Calculated properties

Task: estimate the DFT (PBEsol) result for a (110) film of BaSr2Zn (about 8 Å thick (on the ordered crystal's own axes)).
Answer: computed electronic band gap 0.0 eV